Calculated properties

- Rb2GeS3 (C2/m): rev-vdW-DF2 mass per unit volume 3.11 g cm⁻³, E_hull (compound itself excluded from the hull) -44 meV atom⁻¹
- K4Au2O (I4/mmm): DFT (r2SCAN) mass per unit volume 4.20 g cm⁻³, E_hull (compound itself excluded from the hull) 29 meV atom⁻¹
- Sc4Ir7Si6 (Im-3m): DFT (r2SCAN) mass per unit volume 10.89 g cm⁻³, E_hull (compound itself excluded from the hull) -29 meV atom⁻¹, cohesive energy 6.66 eV/atom, N(E_F) 0.37 per eV per atom
- KGeAs (P63mc): DFT (r2SCAN) mass per unit volume 3.79 g cm⁻³, E_hull (compound itself excluded from the hull) 34 meV atom⁻¹, cohesive energy 2.93 eV/atom
- η-MgZn2 (P63/mmc): DFT (LDA) mass per unit volume 5.66 g cm⁻³, N(E_F) 0.23 per eV per atom [experimental value: MgZn2 (η', distorted Ni2In (B8_2) type, P21/m): density = 4.34 g/cm³ (density from lattice constants, precipitate in Al-Zn-Mg alloy, electron diffraction)]
- Rb2Te (P63/mmc): DFT (r2SCAN) mass per unit volume 3.86 g cm⁻³, E_hull (compound itself excluded from the hull) 31 meV atom⁻¹, cohesive energy 2.43 eV/atom [experimental value: Rb2Te (phase not stated): density = 3.62 g/cm³ (pycnometric)]
- Pb2ThSe4 (I-42d): r2SCAN+rVV10 mass per unit volume 8.58 g cm⁻³, E_hull (compound itself excluded from the hull) 58 meV atom⁻¹, cohesive energy 4.54 eV/atom
- Nd2MgPtO6 (P21/c): DFT (r2SCAN) mass per unit volume 8.23 g cm⁻³, E_hull (compound itself excluded from the hull) -46 meV atom⁻¹
- CsVTeO6 (C2): DFT (r2SCAN) mass per unit volume 5.29 g cm⁻³, E_hull (compound itself excluded from the hull) 14 meV atom⁻¹, cohesive energy 4.62 eV/atom
- Lu3In3SiF22 (R-3): DFT (r2SCAN) mass per unit volume 4.73 g cm⁻³, E_hull (compound itself excluded from the hull) 31 meV atom⁻¹, cohesive energy 5.03 eV/atom
- Lu2C2Te (C2/m): r2SCAN+rVV10 mass per unit volume 9.16 g cm⁻³, E_hull (compound itself excluded from the hull) 23 meV atom⁻¹, cohesive energy 6.27 eV/atom, N(E_F) 0.32 per eV per atom
- Fe3ZnC (R-3m): DFT (r2SCAN) mass per unit volume 7.18 g cm⁻³, E_hull (compound itself excluded from the hull) 97 meV atom⁻¹, cohesive energy 4.53 eV/atom, N(E_F) 0.34 per eV per atom
- Ti5Mo9P7 (P-6): DFT (PBEsol) mass per unit volume 7.27 g cm⁻³, N(E_F) 0.91 per eV per atom
- La5Ru2 (C2/c): DFT (r2SCAN) mass per unit volume 7.06 g cm⁻³, E_hull (compound itself excluded from the hull) 6 meV atom⁻¹, cohesive energy 4.89 eV/atom, N(E_F) 0.95 per eV per atom
- hexagonal Ge2Sb2Te5: optB86b-vdW mass per unit volume 6.31 g cm⁻³, E_hull (compound itself excluded from the hull) 5 meV atom⁻¹ [experimental value: density = 6.441 g/cm³ (trigonal, X-ray density)]
- HgAl2O4 (Fd-3m): DFT (r2SCAN) mass per unit volume 6.99 g cm⁻³, E_hull (compound itself excluded from the hull) 102 meV atom⁻¹, cohesive energy 5.09 eV/atom
- InTa2Se4 (Imm2): r2SCAN+rVV10 mass per unit volume 7.72 g cm⁻³, cohesive energy 5.13 eV/atom, N(E_F) 0.37 per eV per atom
- Ca2H2Te (I4/mmm): r2SCAN+rVV10 mass per unit volume 3.73 g cm⁻³, cohesive energy 3.50 eV/atom
- monoclinic GaAlO3: DFT (r2SCAN) mass per unit volume 4.89 g cm⁻³, E_hull (compound itself excluded from the hull) 2 meV atom⁻¹, cohesive energy 5.69 eV/atom
- PdBr2 (Pnnm): r2SCAN+rVV10 mass per unit volume 5.59 g cm⁻³, cohesive energy 2.84 eV/atom [experimental value: PdBr2 (P21/c): density = 5.17 g/cm³ (289 K), cohesive energy = 2.47 eV per atom (heats of formation)]
- HoCO2N (Cc): DFT (r2SCAN) mass per unit volume 6.48 g cm⁻³, E_hull (compound itself excluded from the hull) 187 meV atom⁻¹
- Pb2HgBr6 (P-1): rev-vdW-DF2 mass per unit volume 5.94 g cm⁻³
- MgPt2Al2 (P-3m1): DFT (PBEsol) mass per unit volume 9.40 g cm⁻³, N(E_F) 0.34 per eV per atom
- A-type La2O3: DFT (r2SCAN) mass per unit volume 6.59 g cm⁻³, E_hull (compound itself excluded from the hull) -448 meV atom⁻¹, cohesive energy 6.96 eV/atom [experimental value: density = 6.51 g/cm³ (approximate), cohesive energy = 7.052 eV per atom (heats of formation)]